- a-In–Ga–Zn–O with cation ratio In:Ga:Zn = 1:4:1, nearest metal to an H on metal at an O vacancy holding one H (charge +1): r2SCAN ΔSCF (remark: not checked against measurements; a learned potential made the glass; without the cell's charged background, about 0.2 eV higher per unit of positive charge) avg. ΔBE(Ga 2p) (21 Ga sites, vs. mean Ga BE of the defect-free film) 0.14 eV, minimum Ga 2p core-level binding-energy shift over 21 Ga sites (relative to the Ga mean in the defect-free film) -0.48 eV, maximum ΔEB(Ga 2p) over 21 Ga-occupied sites, referenced to the mean for Ga in the defect-free film 0.66 eV, relative Ga 2p binding energy (Ga mean in the defect-free film set to zero), mean across the 14 sites with 3 O + 1 H coordination 0.23 eV, relative Ga 2p binding energy (Ga mean in the defect-free film set to zero), mean across the 7 sites with 4 O + 1 H coordination -0.04 eV
- a-InGaO (In:Ga = 1:5), Ga atom (with a share of the trapped electrons; neighbours O at 1.89, 1.92 and 2.09 Å; nearest metal In at 2.66 Å; 2.71 Å from the defect) at interstitial H (charge -1; as a hydroxyl; nearest metals Ga at 2.5 Å, In at 2.7 Å, Ga at 2.7 Å, Ga at 2.9 Å and Ga at 2.9 Å): r2SCAN ΔSCF (remark: not checked against measurements; a learned potential made the glass; metals trap two of the electrons, and in HSE06 such forms are almost never as stable as charge +1; without the cell's charged background, about 0.2 eV higher per unit of positive charge) Ga 2p binding energy relative to the average for gallium in the defect-free film -0.41 eV
- a-GaZnO (Ga:Zn = 2:1), Ga atom (with a share of the trapped electrons; neighbours O at 1.88 and 1.90 Å; H at 1.79 Å; nearest metal Zn at 2.32 Å; 1.4 Å from the defect) at an O vacancy holding one H (charge -1; as H on metal; the missing O was bonded to 2 Ga and 1 Zn; nearest metals Ga at 1.4 Å, Zn at 1.8 Å, Ga at 2.2 Å, Ga at 3.1 Å and Ga at 3.2 Å): HSE06 ΔSCF on r2SCAN geometries (remark: not checked against measurements; a learned potential made the glass; metals trap two of the electrons; without the cell's charged background, about 0.2 eV higher per unit of positive charge) Ga 2p binding energy relative to the average for gallium in the defect-free film -0.19 eV
- a-InGaO (In:Ga = 2:1), Ga atom (with a share of the trapped electrons; neighbours O at 1.90, 1.92 and 1.92 Å; nearest metal Ga at 2.60 Å; 2.77 Å from the defect) at an O vacancy holding one H (charge -1; as H on metal; the missing O was bonded to 1 In and 2 Ga; nearest metals Ga at 1.8 Å, Ga at 2.0 Å, In at 2.4 Å, Ga at 2.8 Å and In at 3.1 Å): LAK ΔSCF on r2SCAN geometries (remark: not checked against measurements; a learned potential made the glass; it may ionize in a larger cell; metals trap two of the electrons, and in HSE06 such forms are almost never as stable as charge +1; without the cell's charged background, about 0.2 eV higher per unit of positive charge) Ga 2p binding energy relative to the average for gallium in the defect-free film -0.53 eV
- amorphous In-Ga-Zn oxide (In:Ga:Zn = 3:2:1), Ga atom (neighbours O at 1.84, 1.86, 1.93, 2.08 and 2.09 Å; nearest metal Ga at 2.99 Å), defect-free, quenched sample 8: r2SCAN ΔSCF (remark: not checked against measurements; a learned potential made the glass) Ga 2p binding energy relative to the average for gallium in the defect-free film -0.12 eV
- amorphous Ga2O3, Ga atom (with a share of the trapped electrons; neighbours O at 1.82, 1.88 and 1.93 Å; nearest metal Ga at 2.43 Å; 1.99 Å from the defect) at an O vacancy holding one H (charge -1; as H on metal; the missing O was bonded to 3 Ga; nearest metals Ga at 1.9 Å, Ga at 1.9 Å, Ga at 2.0 Å, Ga at 2.6 Å and Ga at 3.2 Å): r2SCAN ΔSCF (remark: not checked against measurements; a learned potential made the glass; metals trap two of the electrons; without the cell's charged background, about 0.2 eV higher per unit of positive charge) Ga 2p binding energy relative to the average for gallium in the defect-free film -0.76 eV
- amorphous Ga-Zn oxide (Ga:Zn = 5:1), Ga atom (neighbours O at 1.87, 1.88, 1.98, 1.98 and 1.99 Å; nearest metal Ga at 2.73 Å), defect-free, quenched sample 5: HSE06 ΔSCF on r2SCAN geometries (remark: not checked against measurements; a learned potential made the glass) Ga 2p binding energy relative to the average for gallium in the defect-free film -0.07 eV
- a-In–Ga–Zn–O with cation ratio In:Ga:Zn = 1:1:2, Ga atom (with a share of the trapped electrons; neighbours O at 1.92, 1.94 and 1.95 Å; nearest metal Zn at 2.51 Å; 1.69 Å from the defect) at an O vacancy holding one H (charge -1; as H on metal; the missing O was bonded to 1 Ga and 2 Zn; nearest metals Zn at 1.6 Å, Ga at 1.7 Å, Zn at 2.1 Å, Zn at 3.2 Å and Ga at 3.3 Å): r2SCAN ΔSCF (remark: not checked against measurements; a learned potential made the glass; it may ionize in a larger cell; metals trap two of the electrons, and in HSE06 such forms are almost never as stable as charge +1; without the cell's charged background, about 0.2 eV higher per unit of positive charge) Ga 2p binding energy relative to the average for gallium in the defect-free film -0.85 eV
- a-GaZnO (Ga:Zn = 1:1), Ga atom (with a share of the trapped electrons; neighbours O at 1.84, 1.89 and 1.94 Å; nearest metal Ga at 2.47 Å; 4.33 Å from the defect) at interstitial H (charge -1; as a hydroxyl; nearest metals Zn at 2.4 Å, Zn at 2.5 Å, Ga at 2.6 Å, Zn at 2.7 Å and Ga at 2.9 Å): HSE06 ΔSCF on r2SCAN geometries (remark: not checked against measurements; a learned potential made the glass; metals trap two of the electrons; without the cell's charged background, about 0.2 eV higher per unit of positive charge) Ga 2p binding energy relative to the average for gallium in the defect-free film -0.74 eV
- a-In–Ga–Zn–O with cation ratio In:Ga:Zn = 2:1:2, metal with a share of the trapped electrons at an O vacancy holding one H (charge -1; with two electrons trapped on metals): HSE06 ΔSCF on r2SCAN geometries (remark: not checked against measurements; a learned potential made the glass; without the cell's charged background, about 0.2 eV higher per unit of positive charge; most sites may ionize in a larger cell; some sites aren't minima in HSE06; some sites include a lasting rearrangement of the glass; most sites are probably less stable than at charge +1) avg. ΔBE(Ga 2p) (8 Ga sites, vs. mean Ga BE of the defect-free film) -0.53 eV, minimum Ga 2p core-level binding-energy shift over 8 Ga sites (relative to the Ga mean in the defect-free film) -0.75 eV, maximum ΔEB(Ga 2p) over 8 Ga-occupied sites, referenced to the mean for Ga in the defect-free film -0.33 eV, avg. ΔBE(In 3d) (28 In sites, vs. mean In BE of the defect-free film) -0.37 eV, minimum In 3d core-level binding-energy shift over 28 In sites (relative to the In mean in the defect-free film) -0.90 eV, maximum ΔEB(In 3d) over 28 In-occupied sites, referenced to the mean for In in the defect-free film 0.08 eV
- a-InGaO (In:Ga = 3:1), Ga atom (neighbours O at 1.90, 1.98, 1.99, 2.03, 2.05 and 2.11 Å; nearest metal In at 3.04 Å; 2.22 Å from the defect) at interstitial H (charge +1; as a hydroxyl; nearest metals Ga at 2.2 Å, In at 2.6 Å, In at 3.0 Å, Ga at 3.1 Å and In at 3.2 Å): r2SCAN ΔSCF (remark: not checked against measurements; a learned potential made the glass; without the cell's charged background, about 0.2 eV higher per unit of positive charge) Ga 2p binding energy relative to the average for gallium in the defect-free film 0.07 eV